Computed values

* NiPt$_2$Ta (No. 139), +3% uniaxial strain along [001]: r2SCAN D(E) averaged from about 0.2 eV below to about 0.2 eV above E$_F$ 0.393 states/eV per atom, ⟨v$_F$⟩ 5.262 10⁵ m/s, strain energy per atom 10.25 meV per atom, stress along the uniaxial loading direction (positive for tension) 7.773 GPa
* Zn$_4$Au$_5$Ge (No. 123), at 8 GPa: HSE06 D(E) averaged from about 0.2 eV below to about 0.2 eV above E$_F$ 0.187 states/eV per atom
* BiIn$_2$NiPd (No. 156), +2.25% biaxial strain in the (10-10) plane: vdW-DF3-opt1 D(E) averaged from about 0.2 eV below to about 0.2 eV above E$_F$ 0.489 states/eV per atom
* MgYAu2 (Amm2): PBEsol D(E) averaged from about 0.2 eV below to about 0.2 eV above E$_F$ 0.552 states/eV per atom, ⟨v$_F$⟩ 4.720 10⁵ m/s, VRH shear modulus G 24.56 GPa, Young's modulus (Voigt–Reuss–Hill average) 67.02 GPa, E − E(P63/mmc) 95.04 meV per atom, Poisson's ratio (Hill) 0.364
* BaAg5 (P6/mmm): PBEsol D(E) averaged from about 0.2 eV below to about 0.2 eV above E$_F$ 0.488 states/eV per atom
* Cu$_2$VGe (No. 139), +2% uniaxial strain along [110], other dimensions held: PBEsol D(E) averaged from about 0.2 eV below to about 0.2 eV above E$_F$ 0.856 states/eV per atom, ⟨v$_F$⟩ 3.245 10⁵ m/s, strain energy per atom 4.586 meV per atom, stress along the uniaxial loading direction (positive for tension) 5.903 GPa
* Sn$_2$IrMg (No. 63), -3% uniaxial strain along [001]: PBEsol D(E) averaged from about 0.2 eV below to about 0.2 eV above E$_F$ 0.298 states/eV per atom, strain energy per atom 6.946 meV per atom, stress along the uniaxial loading direction (positive for tension) -3.604 GPa
* KSbSe2 (P4/mbm): AM05 D(E) averaged from about 0.2 eV below to about 0.2 eV above E$_F$ 0.670 states/eV per atom
* Sn$_2$Pd$_3$Ag$_3$ (No. 160), +6.75% shear strain between [0001] and [1-100]: WC D(E) averaged from about 0.2 eV below to about 0.2 eV above E$_F$ 0.337 states/eV per atom, strain energy per atom 6.849 meV per atom, shearing stress (τ) 1.897 GPa
* Bi$_3$NaCs (No. 69): optB86b-vdW D(E) averaged from about 0.2 eV below to about 0.2 eV above E$_F$ 0.390 states/eV per atom
* Cu$_2$AlRh (No. 25), -3% biaxial strain in the (001) plane: r2SCAN D(E) averaged from about 0.2 eV below to about 0.2 eV above E$_F$ 0.378 states/eV per atom, strain energy per atom 21.48 meV per atom, mean in-plane stress σ$_∥$ (positive = tensile) -9.150 GPa
* V$_3$CrP$_4$ (No. 6), -2% biaxial strain in the (001) plane: r2SCAN+rVV10 (remark: doubtful: the average over energy may be far from the value at the Fermi level itself, and can even change the other way) D(E) averaged from about 0.2 eV below to about 0.2 eV above E$_F$ 0.508 states/eV per atom